Calculated properties

Ge1 Hf1 Ni2 (Cmcm, No. 63) by DFT-r2SCAN -> ρ_calc 10.93 g/cm³, formation energy ΔEcp relative to the most competing phases 69 meV per atom, E_coh per atom 5.47 eV/atom, total density of states (TDOS) at EF 0.58 per eV per atom